| Formula | Space group | System | Theory | Remark | Result |
|---|---|---|---|---|---|
| (000-1)-oriented 4H-SiC in which every outermost carbon atom carries one hydrogen atom | - | etch step (*Si)3CH + CH3(g) → (*Si)3C• + CH4(g) (CH3• taking H), lateral cell size: 0.98 nm² | HSE06-D3(BJ)//r2SCAN+rVV10 with a CCSD(T) cluster correction | not checked against measurements; on the hexagonally stacked one of this polytype's two terraces | adsorption energy before reaction (negative if bound) -0.12 eV; reaction energy (from the separated reactants to the separated products) -0.23 eV; reaction energy (from the separated reactants to the adsorbed products, before desorption) -0.38 eV; desorption energy of the gaseous product 0.15 eV |
| quartz (SiO₂) | P3₂21 | Ir interstitial, charge +2, spin 1/2, about C1 symmetry, nucleus: O with 2 Si at 1.68 to 1.69 Å and 1 Ir at 2.07 Å, 2.07 Å from the atom with the most spin | r2SCAN on HSE06 geometries | - | quadrupole coupling eQVzz/h of ¹⁷O 6.25 MHz; net spin on the atom (in its Voronoi cell) 0.003 electrons |
| amorphous GaZnO_x (Ga/Zn = 1/2) | - | Zn atom (bonded to 5 O; 3.12 Å from the defect) at interstitial H (charge -1; as a hydroxyl; nearest metals Zn at 2.4 Å, Zn at 2.4 Å, Ga at 2.5 Å, Zn at 2.9 Å and Zn at 3.1 Å) | LAK on r2SCAN geometries | such values missed their lab check; a learned potential made the glass; metals trap two of the electrons, and in HSE06 such forms are almost never as stable as charge +1; includes a lasting rearrangement of the glass | quadrupole coupling C_Q of ⁶⁷Zn 15.9 MHz |
| gas-phase ligand exchange Ni(tmeda)Cl2 + SiH2I2 → Ni(tmeda)ClI + SiH2ClI | - | tmeda: tetramethylethylenediamine | PBE0-D3(BJ)//ωB97X-D3(BJ) | not checked against measurements | activation enthalpy at 298 K (from separated reactants, triplet path) 26.4 kJ/mol |
| GeF₃-OSi(OH)₃ + OH⁻ reaction in water (Ge–O bond breaking, Ge silicate cluster model) | - | 3 additional explicit water molecules, 1 M etchant, associative mechanism | LC-ωPBE-D3(BJ)/SMD//B3LYP-D4 | this method missed its lab check; in ωB97M-V/SMD it lies below a neighboring minimum, so is no barrier from that side | Gibbs energy of the second transition state relative to the separated reactants (2 H transfers, 25 °C) -63.7 kJ/mol; Gibbs energy of the fourth transition state relative to the separated reactants (2 H transfers, 25 °C) -91.2 kJ/mol; Gibbs energy of the fifth transition state relative to the separated reactants (H transfer, 25 °C) -96.2 kJ/mol |
| one excess Ta atom in methyl-terminated silicate glass (SiCOH) having 2 methyl groups per 3 Si atoms | - | charge +2, Fermi level at the gap centre, ⟨lowest-energy site⟩ averaged over the simulation cells | r2SCAN | not checked against measurements; the glass is a bond-switching model | solution energy (against bulk Ta) 5.39 eV; solution energy (against a free Ta atom) -2.52 eV |
| HCl on Co/Si-terminated CoSi(100) with 15.4 preadsorbed H atoms/nm² | - | periodic surface cell of 1.17 square nanometres | optB88-vdW//rev-vdW-DF2 | the same calculation in rev-vdW-DF2 missed its lab check on clean surfaces; it binds differently on the clean surface | change in adsorption energy from the clean surface (positive if weaker) 0.14 eV |
| unmodified NiAl (110) surface | - | ordered monolayer of the carboxylic acid C5H10O2 (R-COOH → RCOO* + ½ H2, R = butyl), 1-molecule cell, 4.33 molecules/nm² | BEEF-vdW on rev-vdW-DF2 geometries | this kind of calculation missed its lab check; such changes were mostly too negative | change in work function on coating -1.77 eV |
| an N dangling bond (backed by three Al) with added F near the interface of Al2O3 on Al0.25Ga0.75N(0001) | - | 1.3 Å into the Al0.25Ga0.75N from interface 2, the N face, (000-1), of Al0.25Ga0.75N against Al2O3 | r2SCAN | one site in one model; the site was built around H, so may be tight; a lower structure may be missing; the passivant doesn't stay bonded at the defect; the defect moves or rebonds away from this site; not checked against measurements | binding energy (positive if bound) relative to interstitial F 5.1 Å into the Al0.25Ga0.75N (Fermi level at mid-gap of Al0.25Ga0.75N) 1.59 eV; binding energy (positive if bound) relative to interstitial F 5.1 Å into the Al0.25Ga0.75N (Fermi level at the CBM of Al0.25Ga0.75N) 1.56 eV |
| vaporization of solid HgI₂ to HgI₂(g) | - | layered P42/nmc phase, primitive cell with Z = 8 | rev-vdW-DF2 | this method missed its lab check on differences between like compounds | change in zero-point energy on sublimation -0.8 kJ/mol |
| amorphous InGaZnO_x (In/Ga/Zn molar ratio 4/1/1) | - | O atom (bonded to 3 In and 1 Ga; 3.18 Å from the defect) at interstitial H (charge -1; as a hydroxyl; nearest metals In at 2.6 Å, In at 2.7 Å, In at 2.8 Å, Zn at 3.2 Å and In at 3.2 Å) | r2SCAN | such values missed their lab check; a learned potential made the glass; it may ionize in a larger cell; metals trap two of the electrons, and in HSE06 such forms are almost never as stable as charge +1 | quadrupole coupling C_Q of ¹⁷O 2.29 MHz; field-gradient asymmetry η 0.65 |
| adsorbed SiCl₂ on the Ni-terminated δ-phase Ni₂Si(100) slab (lattice parameters b < a < c) with a preadsorbed Si coverage of 13.4 nm⁻² | - | periodic surface cell of 1.05 square nanometres | rev-vdW-DF2 | the surface itself rearranges; the layer rearranges into a higher form than its reference, and a lower one may exist | net Bader charge on the adsorbate -0.25 e; work function change on adsorption 0.03 eV; highest harmonic wavenumber of the adsorbate 505 cm-1 |
| Si | P6₃/mmc | hexagonal-diamond structure, in shear on (10-10) along [-12-10], other stresses relaxed | r2SCAN | - | true shear stress (at 21% shear strain) 10.8 GPa; true shear stress (at 24.5% shear strain) 11.2 GPa; true shear stress (at 28% shear strain) 11.1 GPa; true shear stress (at 31.5% shear strain) 10.3 GPa |
| 4-atom tin cluster supported on β-Si₃N₄(10-10) bearing 4.5 NH₂ and 4.5 NH per square nanometre | - | putative global minimum, unreacted with the surface | rev-vdW-DF2 | the same calculation in r2SCAN+rVV10 missed its lab check; may include a change of the surface itself; the program warned about an electronic state | binding energy per atom against free atoms (positive if bound) 2.62 eV |
| clean Ta(110) | - | surface Ta atom (bonded to H and 10 Ta; 0.1 Å below the adsorbate-free surface's top heavy atom) beside reacted AlMe3 (split into C2H5Al (on Ta), H (on Ta) and CH3 (on Ta)), 0.81 nm⁻² coverage | RPBE ΔSCF on r2SCAN+rVV10 geometries | its lab check passed, but had no case like this; other products may be lower | core-level Ta 4f7/2 binding energy (from the Fermi level, calibrated to one measured line) 21.85 eV; core-level Ta 4f7/2 binding-energy shift (relative to the substrate's own line) 0.29 eV |
| iridium oxide IrO₂ | P4₂/mnm | Au diffusion by exchange with a vacancy, on the Ir sublattice, in a pair with one Ir vacancy | r2SCAN | not checked against measurements; a structure wasn't relaxed in its final electronic state | solute-vacancy binding energy (positive if they attract) 0.18 eV |
| wurtzite AlN | P63mc | Zn on Al's site next to a vacancy of N, charge +1, spin 1/2, about Cs symmetry, nucleus: N with 4 Al at 1.84 to 1.92 Å, 1.84 Å from the atom with the most spin, mean of 2 alike | PBEsol on HSE06 geometries | - | isotropic ¹⁴N hyperfine coupling a 4.49 MHz; axial ¹⁴N hyperfine coupling b (A∥ = a + 2b) 1.20 MHz; quadrupole coupling eQVzz/h of ¹⁴N 0.37 MHz; net spin on the atom (in its Voronoi cell) 0.025 electrons |
| carbon substituting for oxygen near the interface of amorphous Al₂O₃ on amorphous InGaZnO₄ | - | 1.2 angstroms inside the InGaZnO₄ (amorphous) from interface 1 | HISS | one site in one model; one charge is only metastable; a nearby site is lower; a lower state of another sort isn't counted; includes a wider rearrangement of the stack; an unsure charge correction; its depth differs with its charge; the same calculation in HSE06 missed its lab check | transition level above valence band of amorphous InGaZnO4 (+6/+5) 5.00 eV |
| θ-Al₂O₃ | C2/m | complex formed by Mg substituting for Al and Hf substituting for Al, charge +1, spin 1/2, on the Al site with 6 O at a mean 1.93 Å and the Al site with 6 O at a mean 1.93 Å, about C1 symmetry, nucleus: Al with 6 O at 1.87 to 1.96 Å, 1.96 Å from the atom with the most spin | HSE06 | HSE06, which gave the structure, may spread the hole too far; the isotropic part lacks core polarization | isotropic ²⁷Al hyperfine coupling a -15.7 MHz; axial ²⁷Al hyperfine coupling b (A∥ = a + 2b) 1.05 MHz |
| RuAl | Pm-3m | antisite disorder, long-range order parameter 0.91, where 1 is ordered and 0 random, begun with parallel moments | PBEsol | - | typical distance from Al to the nearest Al 2.88 Å; typical distance from Al to the nearest Ru 2.56 Å; typical distance from Ru to the nearest Ru 2.94 Å |
| isolated Pb atom on a single MoSe₂ layer | - | - | rev-vdW-DF2 | the same calculation in r2SCAN+rVV10 missed its lab check on barriers | hopping diffusion barrier in the easiest direction 0.126 eV |
| gaseous CoH(CO)3 | - | name: tricarbonylhydridocobalt | binary-encounter-Bethe (BEB) theory on G0W0 levels//ωB97X-D3(BJ) | not checked against measurements | peak total electron-impact ionization cross section 13.6 Å²; electron energy at the peak of the ionization cross section 100 eV |
| near-interface H interstitial at coherently strained In₀.₅Ga₀.₅As on InP(001) | - | in InP, 3.4 Å from interface 1, +1 charge state attached to 1 P, -1 charge state attached to 1 In | HSE06 | one site in one model | net spin moment (charge state 0) 1 μB; length of the H atom's shortest bond, to P (charge state 0) 1.451 Å; intrinsic atomic orbital (IAO) charge of the H atom (charge state 0) -0.01 e; largest Hirshfeld spin of one atom, on In (charge state 0) 0.32 μB |
| amorphous InGaZnO_x (In/Ga/Zn molar ratio 1/2/1) | - | In atom (with a share of the trapped electrons; neighbours O at 2.14, 2.25, 2.35, 2.54 and 2.54 Å; nearest metal Ga at 2.70 Å; 3.58 Å from the defect) at interstitial H (charge -1; as a hydroxyl; nearest metals Zn at 2.5 Å, Zn at 2.5 Å, Ga at 2.6 Å, Ga at 2.6 Å and Ga at 2.9 Å) | HSE06 on r2SCAN geometries | such values missed their lab check, which had only other elements; a learned potential made the glass; metals trap two of the electrons, and in HSE06 such forms are almost never as stable as charge +1; includes a lasting rearrangement of the glass | quadrupole coupling C_Q of ¹¹⁵In -484 MHz; field-gradient asymmetry η 0.15 |
| clean Mo(110) | - | band of the antisymmetric C-H stretch of CH2 bonded to C and Zn (mixed with the antisymmetric C-H stretch of CH3 bonded to C; one mode per cell) at the reacting site after the step ZnEt2 → ZnEt* + Et*, slab model with a cell area of 1.1 nm² | rev-vdW-DF2 | not checked against measurements; the product may have lower forms | infrared intensity (per cell, field normal to the surface) 5.2 km/mol |
| aqueous cleavage of the Ge-O bond of Ge(GeH3)3-OH (a cluster model of germanium) by F⁻ | - | with 3 extra explicit water molecules and 1 M etchant, via an associative route other than the lowest route identified | PBE0-D3(BJ)/SMD//B3LYP-D4 | this method missed its lab check; rough, as a constrained structure stands in for a saddle | Gibbs energy barrier at 25 °C (largest rise from the reactants or any minimum reached first) 89.1 kJ/mol |
| Nb4N3 | I4/mmm | dissolved La, rich limits set by the pure elements or spontaneous vacancies, ignoring other compounds | r2SCAN | this method missed its lab check | equilibrium activation energy of diffusion by Nb vacancies, from its most stable site (Nb-rich) 4.86 eV; equilibrium activation energy of diffusion by Nb vacancies, from its most stable site (N-rich) 3.23 eV |
| amorphous GaZnO_x (Ga/Zn = 5/1) | - | Ga atom (bonded to 4 O; 3.34 Å from the defect) at an O vacancy holding one H (charge -1; as H on metal; the missing O was bonded to 3 Ga; nearest metals Ga at 1.6 Å, Ga at 1.7 Å, Ga at 2.2 Å, Ga at 3.2 Å and Ga at 3.3 Å) | LAK on r2SCAN geometries | such values missed their lab check; a learned potential made the glass; metals trap two of the electrons | quadrupole coupling C_Q of ⁷¹Ga 16.9 MHz |
| amorphous GaZnO_x (Ga/Zn = 1/5) | - | Ga atom (bonded to 4 O; 2.58 Å from the defect) at interstitial H (charge +1; as a hydroxyl; nearest metals Zn at 2.3 Å, Zn at 2.4 Å, Zn at 2.4 Å, Ga at 2.6 Å and Zn at 3.1 Å) | r2SCAN | such values missed their lab check; a learned potential made the glass; includes a lasting rearrangement of the glass | quadrupole coupling C_Q of ⁷¹Ga 13.3 MHz; field-gradient asymmetry η 0.79 |
| CH₃NCH–H bond-breaking step CH₃NCH₂* → CH₃NCH* + H* on Al-terminated D023-ZrAl₃(110) | - | - | optB88-vdW//rev-vdW-DF2 | the same calculation in rev-vdW-DF2 missed its lab check | activation barrier from the adsorbed reactant 0.74 eV; energy of the transition state relative to the gas-phase reactant -0.90 eV |
| S-adsorbed Au(100) (θ = 11.9 S/nm², initially adsorbate-free surface) | - | removal of one surface atom as Au(g), in-plane supercell area: 1.34 nm2 | r2SCAN+rVV10 | not checked against measurements; a rebuilt layer, which a real surface needn't reach; an upper bound | removal energy (at the easiest site found, with any ligands taken from the surface) 4.02 eV |
| glassy TiSi₂O₆ | - | reaction Ti-O + NH3 → Ti-NH2 + H-O of one molecule with one Ti-O bond, at one 1.82 Å bond picked for a low transition state, with the attacked Ti bonded to 6 O, and the leaving O to 1 Si and 1 Ti at an angle of 140° to the bond, with the molecule beside it, before it reacts | r2SCAN+rVV10 | a learned potential made the glass; other bonds change too | distance from the attacked Ti to the leaving O 1.84 Å; distance from the attacked Ti to the molecule's N 3.39 Å; distance from the molecule's N to the transferred H 1.02 Å; distance from the leaving O to the transferred H 2.17 Å |